Relaxed structures from a DFT study of the aqueous cleavage of the Mo-O bond of MoO2(OH)-OMoO2OH (a cluster model of MoO3) by acid hydrolysis with H3O⁺; 3 further explicit waters, hydrolysis

They can include metastable forms and fragments. Learned potentials proposed many of the starting structures.

The products' complex (11 H, 2 Mo and 11 O atoms, charge +1, singlet), relaxed in B3LYP-D4 in a continuum of water:
24
pbc="F F F"
O -1.518 1.754 -1.358
Mo -0.246 1.118 -2.525
O -0.593 1.738 -4.063
O 1.475 1.635 -1.956
O -0.299 -0.596 -2.59
Mo -0.093 -2.84 0.56
O -0.056 -4.504 0.876
O -1.712 -2.301 0.548
O 0.68 -2.552 -1.092
O 1.702 2.128 0.782
O 0.147 0.675 2.129
O -2.103 0.442 0.828
O 0.826 -1.873 1.904
H 1.973 2.315 -2.447
H 0.33 -1.815 -1.673
H 0.801 1.26 1.559
H 2.629 2.004 1.042
H 1.666 1.929 -0.182
H -0.756 0.657 1.667
H 0.479 -0.271 2.111
H -2.129 -0.531 0.686
H -2.933 0.682 1.271
H 1.515 -2.294 2.45
H -1.785 1.239 -0.527

The products' complex (11 H, 2 Mo and 11 O atoms, charge +1, singlet), relaxed in B3LYP-D4 in a continuum of water:
24
pbc="F F F"
O 1.119 1.657 1.073
Mo 1.1 2.581 -0.608
O 0.775 1.482 -1.879
O 0.324 4.288 -0.839
O 2.732 3.002 -0.755
Mo -1.142 -1.8 0.042
O -0.04 -0.668 1.507
O -2.135 -2.386 1.281
O -1.94 -0.435 -0.588
O -1.384 -3.133 -1.264
O 0.587 -3.185 0.697
O -1.276 2.228 -0.125
O 0.665 -1.161 -1.115
H -0.643 4.309 -0.957
H 1.959 1.658 1.565
H 0.726 -0.224 -1.415
H 0.408 -4.134 0.584
H -1.096 -2.943 -2.175
H 0.892 -3.074 1.613
H -0.473 -0.572 2.372
H -1.558 1.301 -0.283
H 0.383 0.216 1.282
H 1.544 -1.429 -0.804
H -1.526 2.423 0.792

The reactants' complex (11 H, 2 Mo and 11 O atoms, charge +1, singlet), relaxed in B3LYP-D4 in a continuum of water:
24
pbc="F F F"
O -2.262 0.08 0.097
Mo -1.851 0.07 1.756
O -3.255 -0.259 2.654
O -1.216 1.72 2.274
O -0.58 -1.273 2.083
Mo 1.008 -2.01 1.391
O 2.044 -0.746 0.858
O 0.646 -3.15 0.02
O 1.801 -2.879 2.618
O 0.47 -2.392 -2.369
O -0.534 0.138 -2.045
O 0.361 3.113 0.658
O 1.408 1.206 -0.795
H -0.642 2.276 1.66
H 0.057 -1.494 -2.346
H 0.569 -2.843 -0.985
H -0.145 -2.953 -2.868
H -1.252 0.12 -1.37
H -0.885 0.625 -2.809
H 1.034 1.967 -0.24
H 1.02 3.628 1.154
H -0.121 3.762 0.116
H 0.629 0.815 -1.35
H 1.695 0.481 -0.162

The reactants' complex (11 H, 2 Mo and 11 O atoms, charge +1, singlet), relaxed in B3LYP-D4 in a continuum of water:
24
pbc="F F F"
O -2.123 1.255 -0.873
Mo -1.456 0.883 0.636
O -2.651 1.324 1.754
O -0.6 2.871 0.913
O -1.511 -1.013 0.639
Mo -0.839 -2.495 -0.277
O 0.773 -2.782 0.218
O -0.926 -2.2 -2.099
O -1.767 -3.873 0.079
O 2.109 -0.597 1.306
O 0.546 0.828 -0.35
O -0.055 0.545 2.41
O 0.588 -0.183 -2.875
H 0.075 3.112 0.253
H 3.051 -0.604 1.533
H -0.32 -1.493 -2.486
H 1.873 -1.498 1.003
H 1.277 0.375 0.139
H 0.562 0.495 -1.284
H 0.189 0.384 -3.556
H 0.815 0.118 2.201
H 0.141 1.328 2.95
H -1.23 3.611 0.966
H 1.479 -0.393 -3.202
